Simulation summary

compound  case  functional  remark  result
reaction CHC* → CH* + C* on Ru(0001) precovered with 3.9 CO per nm²  simulation cell of 1.02 nm² in the surface plane  harmonic transition-state theory on optB88-vdW//rev-vdW-DF2  the same calculation in rev-vdW-DF2 missed its lab check on clean surfaces' barriers  log10 of the forward rate constant in s⁻¹ (200 °C) 2.2; log10 of the forward rate constant in s⁻¹ (300 °C) 4.0; log10 of the forward rate constant in s⁻¹ (400 °C) 5.4; log10 of the backward rate constant in s⁻¹ (300 °C, per site at unit coverages) 2.3
*MoOBr4 → *MoOBr3 + *Br over Mo(321)  -  harmonic transition-state theory on rev-vdW-DF2  this method missed its lab check on barriers  log10 of the forward rate constant in s⁻¹ (200 °C) 12.0; log10 of the forward rate constant in s⁻¹ (300 °C) 12.0; log10 of the forward rate constant in s⁻¹ (400 °C) 12.0; log10 of the backward rate constant in s⁻¹ (300 °C, per site at unit coverages) -9.3; log10 of the reaction probability per collision from the gas (300 °C) 0.0